DFT results

Within BEEF-vdW, a Zn-on-Sb substitution (Zn_Sb) in a sheet of SbBO3 (1 in 6) (remark: doubtful) is found to have a work function φ of 6.4 eV. Within r2SCAN, a Sb-on-Mn substitution (Sb_Mn) in full-Heusler MnCo2Sn (1 in 8) is found to have an electronic density of states near the Fermi level (within about 0.4 eV) of 0.438 states/eV per atom, a spin polarization around the Fermi energy of 8.86 %, a M_tot per cell of 39.17 μ_B and a largest local spin magnetic moment μ_spin of 3.575 μ_B. Within HSE06, tetragonal YSc2Al(110) surface (P4mm, No. 99) (9.4 Å film) (remark: doubtful: it includes the strain energy of another functional's geometry) is found to have a surface formation energy of 1.1 J/m². trigonal CoPdNi2(11-20) surface (P3m1, No. 156) (7.7 Å film) was studied in HISS (remark: doubtful: it includes the strain energy of another functional's geometry), where its surface formation energy equals 1.2 J/m². tetragonal Sr4Sb2O(100) surface (I4mm, No. 107) (9.9 Å film) was studied in MACE-MPA-0 (machine-learned potential) (remark: doubtful), where its surface formation energy equals 0.6 J/m². A neutral interstitial B atom (B_i) in cubic RhPd7 (Fm-3m, No. 225) (32-atom cell, Rh-rich) was studied in AM05 (remark: doubtful: it includes the strain energy of another functional's geometry), where its ΔE_f equals -1.3 eV. A Ti-on-Lu substitution (Ti_Lu) (7-fold site) in orthorhombic Lu3TaO7 (C2221, No. 20) (1 in 12) was studied in PET-OMat-S+D3(BJ) (machine-learned potential), where its ΔE_sub equals 2.3 eV. Within r2SCAN, monoclinic La2C2O(010) surface (C2/c, No. 15) (6.4 Å film) is found to have a calculated energy gap of 0.0 eV. A neutral Ni-on-Pt antisite defect (Ni_Pt) in rhombohedral Ca3Pt2Ni7 (R-3m, No. 166) (36-atom cell) was studied in HSE06, where its electronic density of states near the Fermi level (within about 0.4 eV) equals 0.243 states/eV per atom, its spin polarization around the Fermi energy equals -8.61 % and its largest local spin magnetic moment μ_spin equals 1.004 μ_B. Within r2SCAN, a Ru-on-Rh substitution (Ru_Rh) in orthorhombic NbRhNi2 (Pmmn, No. 59) (1 in 8) is found to have a ΔE_sub of 0.5 eV. Within vdW-DF3-opt2, Cd substituting for Ga in La2GaAl5 (Amm2) (1 in 4) is found to have an electronic density of states near the Fermi level (within about 0.4 eV) of 0.379 states/eV per atom. M-GdTaO4(110) surface (4.8 Å film) was studied in HSEsol, where its ionization energy equals 6.1 eV. Within mBEEF, a neutral missing Hf atom (v_Hf) in orthorhombic HfGeO4 (P21212, No. 18) (24-atom cell, from the pure elements) (remark: doubtful: it includes the strain energy of another functional's geometry) is found to have a ΔE_f of 18.1 eV. Within HSE06, a neutral As interstitial (As_i) in trigonal Al2PAs (P3m1, No. 156) (64-atom cell) (remark: doubtful) is found to have a M_tot per cell of 0.500 μ_B and a largest local spin magnetic moment μ_spin of 0.087 μ_B. Mg2Zn3S2Te3 (Cm) was studied in r2SCAN, where its calculated max. energy gap near E_F equals 1.127 eV and its calculated highest occupied to lowest unoccupied eigenvalue gap equals 1.127 eV. A Pd-on-Pt substitution (Pd_Pt) (11-fold site) in tetragonal Pt5SnP (P4/mmm, No. 123) (1 in 20) was studied in PBEsol, where its ΔE_sub equals -0.3 eV. Sc2Nb2Fe2Si3Ge (Cm) was studied in PBEsol, where its volume equals 15 A^3/atom. A sheet of monoclinic Hf2Se3Te (Pm, No. 6) (1 layer) was studied in HSE06+D3, where its average nearest-neighbour interatomic distance equals 2.694 Å, its out-of-plane distance between the outermost atoms equals 3.368 Å, its lattice parameter a equals 3.800 Å and its lattice parameter b equals 6.568 Å. Within HSE06, orthorhombic Zr2Pt3Si4(110) surface (Cmce, No. 64) (5.1 Å film) (remark: doubtful: it includes the strain energy of another functional's geometry) is found to have a surface formation energy of 1.6 J/m². A Co-on-Cu substitution (Co_Cu) in tetragonal Cu2ZnGeTe4 (I-42m, No. 121) (1 in 8) was studied in r2SCAN (remark: doubtful: the moment doesn't fit the electron count, so bands are partly filled on this k-mesh), where its M_tot per cell equals 2.371 μ_B and its largest local spin magnetic moment μ_spin equals 2.155 μ_B. tetragonal Zn5S2Te3(100) surface (I-4m2, No. 119) (8.2 Å film) was studied in r²SCAN+rVV10, where its surface formation energy equals 0.5 J/m². A neutral Be interstitial in BeZn5S3Se3 (Cm) (36-atom cell, from the pure elements) was studied in PET-OMat-S (machine-learned potential), where its ΔE_f equals 2.9 eV. FeB-type ZrSi(110) surface (6.6 Å film) was studied in HSE06, where its work function φ equals 3.9 eV. Within r2SCAN, a neutral interstitial C atom (C_i) in skutterudite LaPt4Ge12 (34-atom cell) is found to have a max. displacement of host atoms of 0.637 Å.